First-principles data

[PBE] orthorhombic lead zirconium oxide in Amm2, -3% (001) biaxial strain, out-of-plane dimension fixed (remark: doubtful): strain energy = 29.89 meV atom⁻¹